Simulation summary

ordered Zn0.5Mg0.5S0.25Se0.75 (P3m1) was studied in GGA-PBEsol, where its enthalpy of formation equals -0.97 eV/atom.
TaV5C4 (P4/m) was studied in r²SCAN, where its enthalpy of formation equals -0.36 eV/atom.
Hf4Zn2Cd5 (P2/m) was studied in SevenNet-l3i5 (machine-learned potential), where its enthalpy of formation equals -0.07 eV/atom.
Sc4In2GaN7 (I4mm) was studied in GGA-PBEsol, where its enthalpy of formation equals -1.13 eV/atom.
Within PET-OMAD-S+D3(BJ) (machine-learned potential), Hf4SnS7Se3 (P3m1) is found to have an enthalpy of formation of -1.38 eV/atom.
ordered Cd0.75Hg0.25S0.5Te0.5 (Pmm2) was studied in r²SCAN, where its enthalpy of formation equals -0.53 eV/atom.
Within PET-MAD-S 1.6 (machine-learned potential), ordered In0.2Al0.8P0.4As0.6 (Imm2) is found to have an enthalpy of formation of -0.60 eV/atom.
Li6Cu2In (Immm) was studied in GGA-PBEsol, where its enthalpy of formation equals -0.07 eV/atom.